Calculated properties

the orthorhombic Nb₂CN (1 0 0) surface (No. 44) (9.0 Å thick film) was studied in DFT (PBEsol) (remark: doubtful: it includes the strain energy of another functional's geometry), where its surface energy γ equals 3.1 J/m^2.

the tetragonal ZnCeSbO (1 0 0) surface (No. 129) (6.1 Å thick film) was studied in DFT (PBEsol), where its surface energy γ equals 0.8 J/m^2.

the orthorhombic Ga₂PAs (1 0 0) surface (No. 31) (4.0 Å thick film) was studied in revPBE+D3(BJ), where its surface energy γ equals 0.8 J/m^2.

Within DFT (LDA), the tetragonal hafnia (1 0 0) surface (19.5 Å thick film) is found to have a surface energy γ of 1.6 J/m^2.

the monoclinic Ni₃PdGeSi (0 1 0) surface (No. 11) (5.6 Å thick film) was studied in DFT (PBE), where its surface energy γ equals 1.6 J/m^2.

Within DFT (PBEsol), the (110) surface of Pb3S2Se (I4/mmm) (9.1 Å film) (remark: doubtful: it includes the strain energy of another functional's geometry) is found to have a surface energy γ of 0.3 J/m^2.

Within DFT (PBEsol), the fluorite-type platinum dialuminide (1 1 1) surface (6.8 Å thick film) is found to have a surface energy γ of 1.3 J/m^2.

the cubic TiCo (1 1 0) surface (No. 221) (8.3 Å thick film) was studied in MEAM (force field), where its surface energy γ equals 2.7 J/m^2.

the orthorhombic NiPtFe₂ (1 1 0) surface (No. 47) (8.5 Å thick film) was studied in WC (remark: doubtful: it includes the strain energy of another functional's geometry), where its surface energy γ equals 2.4 J/m^2.

Within DFT (PBE), the monoclinic Al₂GaInP₄ (0 1 0) surface (No. 8) (4.0 Å thick film) is found to have a surface energy γ of 0.6 J/m^2.

Within r2SCAN+D3(BJ), the hexagonal SrRbCO₃F (112̄0) surface (No. 187) (10.5 Å thick film) is found to have a surface energy γ of 0.6 J/m^2.

Measurements on Al (Fm-3m) find a mean surface energy of 1.14 J/m² (in ultra high vacuum or helium). the dhcp aluminum (0001) surface (No. 194) (7.1 Å thick film) was studied in DFT (LDA) (remark: doubtful: it includes the strain energy of another functional's geometry), where its surface energy γ equals 0.9 J/m^2.

Within MACE-MPA-0 (machine-learned potential), the (11-20) surface of HfNbCN (R3m) (4.7 Å film) is found to have a surface energy γ of 2.7 J/m^2.

Within rev-vdW-DF2, the monoclinic Ga₂S₂Se (0 1 0) surface (No. 9) (13.1 Å thick film) (remark: doubtful: it includes the strain energy of another functional's geometry) is found to have a surface energy γ of 0.6 J/m^2.

Within DFT (PBEsol), the trigonal GaInN₂ (112̄0) surface (No. 156) (10.0 Å thick film) (remark: doubtful: it includes the strain energy of another functional's geometry) is found to have a surface energy γ of 1.4 J/m^2.

Within rev-vdW-DF2, the (110) surface of L10 NiPt (P4/mmm) (17.1 Å film) (remark: doubtful: it includes the strain energy of another functional's geometry) is found to have a surface energy γ of 2.4 J/m^2.

the hexagonal PbGe₂C (112̄0) surface (No. 187) (9.8 Å thick film) was studied in DFT (LDA) (remark: doubtful: it includes the strain energy of another functional's geometry), where its surface energy γ equals 0.8 J/m^2.

The (11-20) surface of BeGeAs2 (R3m) (9.7 Å film) was studied in DFT (PBE), where its surface energy γ equals 0.7 J/m^2.

In the lab, SiO2 (phase not stated) shows a mean surface energy of 0.2577 J/m² (powder, filler surface in air, sum of dispersion and polar components, gravimetric wetting measurement). the monoclinic silicon dioxide (0 1 0) surface (No. 9) (8.7 Å thick film) was studied in DFT (PBEsol), where its surface energy γ equals 1.8 J/m^2.

When TiO2 (rutile, P42/mnm) is measured, the mean surface energy is 2.2 J/m² (anhydrous surface). the rutile titania (1 1 0) surface (12.9 Å thick film) was studied in DFT (PBE) (remark: doubtful: it includes the strain energy of another functional's geometry), where its surface energy γ equals 0.3 J/m^2.

the monoclinic SnSi₂CGe₂ (0 1 0) surface (No. 8) (7.4 Å thick film) was studied in DFT (PBE), where its surface energy γ equals 0.7 J/m^2.

Within DFT (PBEsol), the (110) surface of chalcopyrite CuGaSe2 (I-42d) (3.9 Å film) is found to have a surface energy γ of 0.4 J/m^2.

Within PBE+D3, the trigonal HgMgSe₂ (112̄0) surface (No. 156) (6.4 Å thick film) (remark: doubtful: it includes the strain energy of another functional's geometry) is found to have a surface energy γ of 0.4 J/m^2.

Within PET-MAD-S 1.6 (machine-learned potential), the ilmenite-type zinc metagermanate (112̄0) surface (No. 148) (10.0 Å thick film) is found to have a surface energy γ of 1.4 J/m^2.

The (110) surface of AgO4I (I-42m) (14.7 Å film) was studied in PET-OMat-S+D3(BJ) (machine-learned potential), where its surface energy γ equals 0.3 J/m^2.

the trigonal ZnCdO₂ (112̄0) surface (No. 156) (13.5 Å thick film) was studied in DFT (r2SCAN), where its surface energy γ equals 0.8 J/m^2.

Within DFT (PBE), the (110) surface of IrNi2Au (Pmmm) (4.3 Å film) is found to have a surface energy γ of 1.6 J/m^2.

Within PET-MAD-S 1.6 (machine-learned potential), the (0001) surface of alpha-Ga2O3 (R-3c) (4.5 Å film) is found to have a surface energy γ of 1.3 J/m^2.

the tetragonal Co₂YGe₂ (1 0 0) surface (No. 139) (5.9 Å thick film) was studied in DFT (r2SCAN) (remark: doubtful: it includes the strain energy of another functional's geometry), where its surface energy γ equals 2.0 J/m^2.

Within PET-MAD-S 1.6 (machine-learned potential), the trigonal SnLi₂N₂ (112̄0) surface (No. 164) (4.9 Å thick film) is found to have a surface energy γ of 1.6 J/m^2.

Within PET-OMat-S (machine-learned potential), the rhombohedral nickel carbide (101̄0) surface (3.9 Å thick film) is found to have a surface energy γ of 2.2 J/m^2.

the monoclinic Al₄Li₉ (0 0 1) surface (No. 12) (10.3 Å thick film) was studied in PET-OMat-S (machine-learned potential), where its surface energy γ equals 0.7 J/m^2.